First-principles data

Crystal, System, Theory, Remark, 70 eV total electron ionisation (EI) cross-section [Å²], 100 eV total electron ionisation (EI) cross-section [Å²], 200 eV total electron ionisation (EI) cross-section [Å²], 500 eV total electron ionisation (EI) cross-section [Å²], 1000 eV total electron ionisation (EI) cross-section [Å²]
gaseous GeCl2I, name: dichloroiodogermyl radical, binary-encounter-Bethe (BEB) theory on G0W0 levels//ωB97X-D3(BJ), not checked against measurements, 15.5, 14.4, 10.7, 5.92, 3.50
gaseous ZrH(NHMe)3, name: hydridotris(methylamido)zirconium, binary-encounter-Bethe (BEB) theory on G0W0 levels//ωB97X-D3(BJ), not checked against measurements, 23.3, 22.5, 17.8, 10.4, 6.27
gaseous SH(NEt2), name: (diethylamido)hydridosulfur, binary-encounter-Bethe (BEB) theory on G0W0 levels//ωB97X-D3(BJ), not checked against measurements, 18.5, 17.8, 13.9, 8.02, 4.83
gaseous GaMe2Br, name: bromodimethylgallium, binary-encounter-Bethe (BEB) theory on G0W0 levels//ωB97X-D3(BJ), not checked against measurements, 13.8, 13.3, 10.4, 6.24, 3.85